Simulation summary

When Heusler LiAg2In is calculated with DFT (r2SCAN), the electronic density of states near the Fermi level (within about 0.2 eV) is 0.266 states/eV per atom and the Fermi-surface average of vF is 13.05 10⁵ m/s.

We ran LDA (VWN) on B2 YZn (No. 221) and found that its electronic density of states near the Fermi level (within about 0.2 eV) is 1.168 states/eV per atom and its Fermi-surface average of vF is 2.835 10⁵ m/s.

We ran DFT (PBE) on bcc Cr (remark: doubtful) and found that its electronic density of states near the Fermi level (within about 0.2 eV) is 0.706 states/eV per atom, its Fermi-surface average of vF is 5.198 10⁵ m/s, its shear modulus (VRH average) is 128.3 GPa, its Hill Young's modulus EH is 330.6 GPa, its second-order elastic constant C11 is 494.8 GPa and its second-order elastic constant C12 is 142.8 GPa. When it is measured, the shear modulus is 115.3 GPa (bcc), the Young's modulus is 279 GPa (bcc), the C11 is 350 GPa (bcc) and the C12 is 67.8 GPa (bcc, single crystal, 298 K, adiabatic).

When B20 NiSi is calculated with DFT (PBE), the electronic density of states near the Fermi level (within about 0.2 eV) is 0.347 states/eV per atom.